DFT results

Task: estimate the r²SCAN result for ordered Ba₀.₃₇₅Sr₀.₆₂₅Si₂ in Pm (remark: doubtful).
Answer: static dielectric constant 19

Q: What does GGA-PBEsol give for ordered Si₀.₇₅Ge₀.₂₅O₂ in Cc?
A: The static dielectric constant is 6.

Q: What does GGA-PBEsol give for BaBiAsO6 in P312?
A: The static dielectric constant is 13.

Task: estimate the GGA-PBEsol result for Mg₂GeO₄ in I4̄2d.
Answer: static dielectric constant 10

Task: estimate the r²SCAN result for Ga₂BaSe₂Te₂ in Cccm.
Answer: static dielectric constant 10

Task: estimate the GGA-PBEsol result for YRb₃Br₆ in R3̄.
Answer: static dielectric constant 6

Task: estimate the GGA-PBEsol result for Ga3AlP2As2 in R3m (+1% biaxial strain in the (11-20) plane) (remark: doubtful).
Answer: static dielectric constant 13

Task: estimate the GGA-PBEsol result for Zn₃MgCd₂S₆ in P1.
Answer: static dielectric constant 9

Q: What does r²SCAN give for MgZn3S3Se in Amm2?
A: The static dielectric constant is 8.

Q: What does GGA-PBEsol give for AlInSc₂N₄ in Cmmm (remark: doubtful)?
A: The static dielectric constant is 46.

Q: What does GGA-PBEsol give for PbK₂Br₄ in C2/m?
A: The static dielectric constant is 11.

Q: What does r²SCAN give for Sc₃YO₆ in R3̄?
A: The static dielectric constant is 17.

Q: What does GGA-PBEsol give for Mg4ZnS2Te2Se in Cm?
A: The static dielectric constant is 8.

Q: What does GGA-PBEsol give for LiZrPtGa in F-43m?
A: The static dielectric constant is 25.

Q: What does GGA-PBEsol give for ZnSn₂PbS₄ in Cm (-3% biaxial strain in the (100) plane) (remark: doubtful)?
A: The static dielectric constant is 36.

Q: What does r²SCAN give for Cs₅H₃F₂ in C2/m (+2.4% biaxial strain in the (001) plane)?
A: The static dielectric constant is 10.

Task: estimate the GGA-PBEsol result for ordered Sn₀.₂Si₀.₈C in R3m.
Answer: static dielectric constant 11

Q: What does GGA-PBEsol give for SnZrRa₂O₆ in Fm3̄m (+2% biaxial strain in the (001) plane)?
A: The static dielectric constant is 29.

Task: estimate the r²SCAN result for cristobalite-type PNO in I2₁2₁2₁.
Answer: static dielectric constant 6

Task: estimate the r²SCAN+D3(BJ)-ATM result for γ-Ge₃N₄ (+3% uniaxial strain along [111]).
Answer: static dielectric constant 15
In the lab, Ge3N4 (amorphous) shows a static permittivity of 8 (CVD film).

Q: What does GGA-PBEsol give for Al₂CaC₂ in P3̄m1?
A: The static dielectric constant is 20.

Task: estimate the GGA-PBEsol result for ScIn₃O₆ in R3̄ (on the lattice of Y3ScO6).
Answer: static dielectric constant 19

Q: What does r²SCAN give for SnSrO₃ in Cmcm (+1.6% uniaxial strain along [100])?
A: The static dielectric constant is 12.
In the lab, unstrained SnSrO3 (Pnma) shows a static permittivity of 12 (ceramic).

Q: What does r²SCAN give for KAuO2 in Cmcm (+0.75% biaxial strain in the (001) plane)?
A: The static dielectric constant is 6.

Task: estimate the r²SCAN result for Ca₄Ba₂SeS₅ in C2/m.
Answer: static dielectric constant 17

Task: estimate the GGA-PBEsol result for MoY₆O₁₂ in R3̄ (+3% uniaxial strain along [11-20], other dimensions held).
Answer: static dielectric constant 38

Task: estimate the GGA-PBEsol result for TiAg₃F₇ in R3m (-2% uniaxial strain along [11-20]).
Answer: static dielectric constant 11

Task: estimate the r²SCAN result for ordered Zn₀.₅Hg₀.₅O in C2/c (-4.5% biaxial strain in the (001) plane) (remark: doubtful).
Answer: static dielectric constant 14

Q: What does r²SCAN+D3(BJ) give for BaHOCl in P6₃mc (on the lattice of BaHOBr)?
A: The static dielectric constant is 7.

Task: estimate the GGA-PBEsol result for AlNa₃P₂ in Ibam.
Answer: static dielectric constant 17

Task: estimate the GGA-PBEsol result for Lu₄N₂S₂Se in C2/m.
Answer: static dielectric constant 15

Q: What does r²SCAN+D3(BJ)-ATM give for BaAu2O4 in I41/a?
A: The static dielectric constant is 10.